## (SF3)(BF4) (space group P31)
HSE06+D3 results
calculated lowest direct bandgap: 7.95 eV
mass density: 2.06 g/cm^3
energy above the convex hull of competing phases: 9 meV atom⁻¹

## ScOI (scandium oxyiodide) (space group I4/m)
HSE results
calculated lowest direct bandgap: 3.60 eV
calculated energy gap including spin-orbit interaction: 2.99 eV

## YMg$_5$Al$_9$C$_{10}$ (space group P1)
HSE results
calculated lowest direct bandgap: 2.31 eV
calculated energy gap including spin-orbit interaction: 2.27 eV
energy above the convex hull of competing phases: 49 meV atom⁻¹

## HoCuO$_3$ (space group Cmc2$_1$), nonmagnetic calculation
r²SCAN+U results
remark: 4f levels left out
calculated lowest direct bandgap: 0.43 eV

## Ba$_2$HfO$_4$ (space group I4/mmm)
HSE results
calculated lowest direct bandgap: 5.07 eV
mass density: 7.36 g/cm^3
energy above the convex hull of competing phases: -11 meV atom⁻¹

## LiCu$_2$TaS$_4$ (space group P$\bar{4}$2m)
HSE results
calculated lowest direct bandgap: 3.30 eV

## B$_{22}$P$_3$Se$_4$ (space group P$\bar{3}$m1)
HSE results
calculated lowest direct bandgap: 3.57 eV

## CrMo$_2$N$_6$H$_6$ (space group P6$_3$/mcm)
r²SCAN+rVV10 results
calculated lowest direct bandgap: 1.24 eV

## Zn$_3$Te$_2$S (space group Cc)
r²SCANh results
calculated lowest direct bandgap: 2.37 eV
calculated energy gap including spin-orbit interaction: 2.19 eV
mass density: 5.30 g/cm^3
energy above the convex hull of competing phases: 36 meV atom⁻¹

## KNaLiAs (space group P2$_1$/m)
HSE results
calculated lowest direct bandgap: 1.01 eV

## K2SnSi3O9·H2O (space group P212121)
HSE results
calculated lowest direct bandgap: 6.05 eV

## Pb$_3$MoO$_6$ (space group Cmc2$_1$)
HSE results
calculated lowest direct bandgap: 3.80 eV
mass density: 7.02 g/cm^3
energy above the convex hull of competing phases: 32 meV atom⁻¹

## ZnSi$_3$P$_2$ (space group I$\bar{4}$m2)
HSE results
calculated lowest direct bandgap: 0.68 eV
mass density: 3.01 g/cm^3
energy above the convex hull of competing phases: 59 meV atom⁻¹

## Rb$_4$LiSn$_8$TeBr$_3$Cl$_{16}$ (space group P1)
HSEsol results
calculated lowest direct bandgap: 3.53 eV
calculated energy gap including spin-orbit interaction: 3.40 eV
mass density: 3.76 g/cm^3
energy above the convex hull of competing phases: 26 meV atom⁻¹

## RbGe (rubidium germanide) (space group P$\bar{4}$3n)
HSE results
calculated lowest direct bandgap: 1.68 eV

## ammonium chloride phase III
HSE results
calculated lowest direct bandgap: 6.52 eV